First-principles data

Q: What does DFT (r2SCAN) give for Hf2ZrTiO8 (space group P-42m) (remark: doubtful: it includes the strain energy of another functional's geometry)?
A: The ΔE_f is -3.71 eV atom⁻¹.

Task: estimate the SevenNet-0 (machine-learned potential) result for ordered PbZr0.5Ti0.5O3 (space group Pmm2).
Answer: V/N 14.5 A^3/atom

Task: estimate the DFT (PBE) result for BaMg2Bi2 (space group P-3m1) (+3% biaxial strain in the (0001) plane, other dimensions held) (remark: without LO-TO splitting).
Answer: highest phonon wavenumber at q = 0 (without LO–TO splitting) 211 cm⁻¹

Q: What does PET-OMat-S (machine-learned potential) give for KLaTi2O6 (space group P4/mmm) ((100) in-plane biaxial strain of +3%, no out-of-plane cell relaxation)?
A: The strain energy E_s is 26.04 meV per atom and the direction-averaged in-plane stress σ_ip (positive for tension) is 10.51 GPa.